DFT results

When Ni2GaO4 (Fd-3m) (species: H2) is calculated with r²SCAN, the energy liberated on incorporation of H2 is 2.39 eV per molecule and the H2 uptake by weight in the first reaction step is 0.22 %. We ran r²SCAN on Lu2PtSi2 (C2/m, #12) (species: H2) and found that its energy liberated on incorporation of H2 is 0.99 eV per molecule and its H2 uptake by weight in the first reaction step is 0.11 %. When monoclinic zinc tungstate (species: H2) is calculated with r²SCAN, the energy liberated on incorporation of H2 is 0.00 eV per molecule and the H2 uptake by weight in the first reaction step is 0.00 %. We ran r2SCAN+U on BaNd2CoO5 (Immm, #71) (species: H2 H2O) and found that its energy liberated on incorporation of H2 is 1.38 eV per molecule, its H2 uptake by weight in the first reaction step is 0.36 %, its energy liberated on incorporation of H2O is 1.28 eV per molecule and its H2O uptake by weight in the first reaction step is 6.4 %.